[PET-OMat-S (machine-learned potential)] orthorhombic LiGaSn in Fmmm: volume = 22.5 Å³/atom
[r²SCAN] tetragonal MgPt₂In in I4/mmm, +3% (001) biaxial strain: lattice constant a = 4.308 Å, lattice constant c = 7.222 Å, density = 13.11 g/cm³, mean distance to the nearest neighbour = 2.811 Å, shortest distance from Mg to its first shell of neighbours = 2.811 Å, longest distance from Mg to its first shell of neighbours = 3.046 Å